formula; space group; case; method; result; experiment
orthorhombic O5VW; #26; -; SevenNet-0 (machine-learned potential); lowest optical phonon at the zone centre (negative if imaginary) -207.8 cm⁻¹; -
rhombohedral AuCu6; #166; -; PET-OMat-S (machine-learned potential); lowest optical phonon at the zone centre (negative if imaginary) 36.98 cm⁻¹; -
InCoF4; P-43m; -; CHGNet 0.3.0 (machine-learned potential); lowest optical phonon at the zone centre (negative if imaginary) -54.63 cm⁻¹; -
MgZnTe2; P3m1; +4.5% biaxial strain in the (11-20) plane; DFT (PBEsol); lowest optical phonon at the zone centre (negative if imaginary) 43.04 cm⁻¹; -
La2CoCuSb4; P-4m2; -; MACE-MPA-0 (machine-learned potential); lowest optical phonon at the zone centre (negative if imaginary) -41.76 cm⁻¹; -
Sc2O2S; P63/mmc; +0.5% uniaxial strain along [1-100]; DFT (PBEsol); "lowest optical phonon at the zone centre (negative if imaginary) 99.22 cm⁻¹; mean electronic relative permittivity 6.463; long-wavelength refractive index (mean over directions) 2.542"; -
orthorhombic AlAsBSb; #25; -; DFT (LDA); lowest optical phonon at the zone centre (negative if imaginary) 84.20 cm⁻¹; -
rhombohedral O12Sb5Sc; #166; -; MACE-MPA-0 (machine-learned potential); lowest optical phonon at the zone centre (negative if imaginary) -169.2 cm⁻¹; -
Nb5C2N3; R-3m; -; PET-OMAD-S (machine-learned potential); lowest optical phonon at the zone centre (negative if imaginary) 85.80 cm⁻¹; -
hexagonal MoN2Ti; #194; at 8 GPa; SevenNet-l3i5 (machine-learned potential); lowest optical phonon at the zone centre (negative if imaginary) -121.4 cm⁻¹; -
α-quartz O2Si; -; -; DFT (PBEsol); "lowest optical phonon at the zone centre (negative if imaginary) 121.6 cm⁻¹; mean electronic relative permittivity 2.481; long-wavelength refractive index (mean over directions) 1.575; birefringence (extraordinary less ordinary index) 0.009"; electronic permittivity = 2.4 (α-quartz), refractive index = 1.544 (quartz, at 589 nm, birefringent), size of the birefringence = 0.009 (quartz (amethyst), single crystal)
monoclinic AsGa2In2N3; #6; -; PET-OMAD-S (machine-learned potential); lowest optical phonon at the zone centre (negative if imaginary) 71.92 cm⁻¹; -
cubic ordered Ge0.125Si0.875; #215; biaxially strained by -3.6% in the (001) plane; GFN1-xTB (tight binding); lowest optical phonon at the zone centre (negative if imaginary) 83.23 cm⁻¹; -
LiRuN; P63mc; +2.4% biaxial strain in the (0001) plane; DFT (PBE); lowest optical phonon at the zone centre (negative if imaginary) 53.24 cm⁻¹; -
CuAu-I ordered InGaAs2; P-4m2; +0.8% biaxial strain in the (001) plane; DFT (LDA); lowest optical phonon at the zone centre (negative if imaginary) 56.73 cm⁻¹; -
cubic F6KRbZn2; #225; -; DFT (PBE); "lowest optical phonon at the zone centre (negative if imaginary) 74.45 cm⁻¹; mean electronic relative permittivity 2.423; long-wavelength refractive index (mean over directions) 1.557; birefringence (extraordinary less ordinary index) 0.000"; -
In3AlO6; R3; -; DFT (LDA); "lowest optical phonon at the zone centre (negative if imaginary) 138.5 cm⁻¹; mean electronic relative permittivity 4.465; long-wavelength refractive index (mean over directions) 2.113; birefringence (extraordinary less ordinary index) -0.059"; -
trigonal As2CdSrZn; #156; ε_biax = +3% in the (0001) plane, all other strains zero; DFT (PBEsol); lowest optical phonon at the zone centre (negative if imaginary) 55.06 cm⁻¹; -
In2GaPAs2; Imm2; +1% biaxial strain in the (100) plane; DFT (PBE); lowest optical phonon at the zone centre (negative if imaginary) 51.26 cm⁻¹; -
CuPt-ordered In0.5Ga0.5Sb; #160; at 1 GPa; PET-OMAD-S+D3(BJ) (machine-learned potential); lowest optical phonon at the zone centre (negative if imaginary) 31.94 cm⁻¹; -
Cr3Si-type Mo3Os; -; biaxially strained by +1.2% in the (001) plane; DFT (PBEsol); lowest optical phonon at the zone centre (negative if imaginary) 87.33 cm⁻¹; -
trigonal PtS2; #164; -; GFN1-xTB (tight binding); lowest optical phonon at the zone centre (negative if imaginary) -239.2 cm⁻¹; -
hexagonal BN; #194; biaxially strained by +1% in the (0001) plane; GFN1-xTB (tight binding); lowest optical phonon at the zone centre (negative if imaginary) 19.30 cm⁻¹; -
trigonal ordered HgS0.75Se0.25; #156; -; Stillinger-Weber (force field); lowest optical phonon at the zone centre (negative if imaginary) 35.07 cm⁻¹; -